{"compound": "ordered MgBr0.5I1.5", "space_group": "Pm, #6", "system": "neutral vacancy on the I sublattice (V_I) (site 3 of 3), 24-atom host supercell", "method": "HSE12", "theoretical widest gap near the Fermi level [eV]": 2.588, "theoretical gap between filled and empty levels [eV]": 1.319, "net spin moment of the cell [μB]": 1, "largest spin moment on one atom [μB]": 0.041}
{"compound": "BiK3As6Se12", "space_group": "P-3, #147", "system": "neutral vacancy on the K sublattice (V_K) (12-fold site), 44 atoms per supercell, pure elements as reference", "method": "PBEsol+D3", "remark": "doubtful: it includes the strain energy of another functional's geometry", "defect formation energy [eV]": 3.74}
{"compound": "In3Ga2Sn2", "space_group": "C2/m", "system": "(100) surface, 5.1 Å film", "method": "MS0", "work function [eV]": 4.15}
{"compound": "Nb5Ru6Pt", "space_group": "Immm", "method": "r2SCAN", "energy of formation [eV per atom]": -0.32}
{"compound": "AlZrMg", "space_group": "P-62m, #189", "method": "PBEsol", "elastic constant C33 [GPa]": 139.9, "elastic constant C44 [GPa]": 85.07, "Poisson's ratio (Hill average)": 0.195, "longitudinal speed of sound in a polycrystal [km/s]": 6.551, "transverse speed of sound in a polycrystal [km/s]": 4.033, "elastic Debye temperature [K]": 492.2}
{"compound": "Co2Fe", "space_group": "C2/m, #12", "system": "(110) face, t_film = 6.8 Å", "method": "HSE06", "theoretical band gap [eV]": 0.00}
{"compound": "SnPt2O6", "space_group": "C2/m", "system": "sheet, 1 layer", "method": "HISS+SOC", "electron affinity [eV]": 4.51}
{"compound": "NiRuScSi2", "space_group": "I-4m2, #119", "system": "neutral vacancy on the Ni sublattice (V_Ni), 25-atom host supercell", "method": "PBEsol", "density of states within about 0.4 eV of the Fermi level [states/eV per atom]": 0.528}
{"compound": "SnPSe3", "space_group": "P21/c, #14", "system": "Si-for-Sn substitution (Si_Sn), 1 out of 8", "method": "r2SCAN", "lattice constant a [Å]": 7.203, "lattice constant b [Å]": 7.749, "lattice constant c [Å]": 12.13, "mean distance from the doped site to its 10 nearest neighbours [Å]": 3.276, "change in volume per atom [%]": 0.329}
{"compound": "SnGaMg4", "space_group": "P4/mmm, #123", "system": "(101) face, t_film = 7.6 Å", "method": "HSE06", "density of states within about 0.2 eV of the Fermi level [states/eV per atom]": 0.481}
{"compound": "HP2-SiS2", "space_group": "P21/c, #14", "system": "Rh-for-Si substitution (Rh_Si) (site 3 of 3), 1 out of 12", "method": "HSE06", "theoretical widest gap near the Fermi level [eV]": 1.465, "theoretical gap between filled and empty levels [eV]": 1.465, "net spin moment of the cell [μB]": 1, "largest spin moment on one atom [μB]": 0.490}
{"compound": "ordered CdSe0.25S0.25Te0.5", "space_group": "I-4, #82", "method": "Stillinger-Weber (force field)", "shear modulus (Hill average) [GPa]": 25.85, "Young's modulus (Hill average) [GPa]": 65.88, "highest zone-centre vibration of the computed cell [cm⁻¹]": 339.7, "energy of mixing from Cd2SeTe and Cd2STe in the I-42d structure [meV/atom]": 0.466, "Poisson's ratio (Hill average)": 0.274, "longitudinal speed of sound in a polycrystal [km/s]": 3.829}
{"compound": "orthorhombic ScLaO3", "system": "Cd-for-Sc substitution (Cd_Sc), 1 out of 8", "method": "vdW-DF-cx", "net spin moment of the cell [μB]": 1, "largest spin moment on one atom [μB]": 0.150}
{"compound": "ZrAg2Cs2S3Se", "space_group": "P1, #1", "system": "neutral antisite Zr on the Ag sublattice (Zr_Ag) (site 2 of 2), 36-atom host supercell", "method": "r2SCAN", "net spin moment of the cell [μB]": 1, "largest spin moment on one atom [μB]": 0.212}
{"compound": "In5P3Sb2", "space_group": "C2", "system": "neutral Sb-on-P antisite (site 1 of 2), 30-atom cell, from the pure elements", "method": "PBEsol", "defect formation energy [eV]": 0.40}
{"compound": "MgLaSi2", "space_group": "I41/amd", "system": "(110) surface, 7.6 Å film", "method": "vdW-DF", "remark": "doubtful", "density of states within about 0.2 eV of the Fermi level [states/eV per atom]": 0.362}